reaction Ir(CH2CHCHCH2)(Cp)* → Ir(CH2CHCCH2)(Cp)* + H* on Ir(211) precovered with 7.7 O per nm², 1.82 nm² surface supercell
functional: rev-vdW-DF2
remark: the barrier may be too high, as the path starts above the reactants' lowest state
C-H bond length in the transition state (breaking bond): 1.50 Å
magnitude of the imaginary frequency at the transition state in the rigid-slab approximation: 767 1/cm
total net Bader charge of the adsorbed species in the TS geometry: 0.52 e
ΔE_ZPE‡ for the forward reaction: -0.14 eV